Na2SnGeI6 [R3] | DFT (LDA) | calculated E_g (direct): 1.190 eV
Ti-Ta-W-Pt compound TiTaWPt [P4mm] | N12-SX | calculated band gap: 0.00 eV
Rb3LuBrCl5 [P1] | DFT-PBEsol (remark: doubtful) | harmonic mean of the directional hole effective masses: 4.319 m0
gadolinium oxysulphide [P-3m1], on the lattice of Er2O2S | WC | net magnetic moment μ: 2.80 μB per atom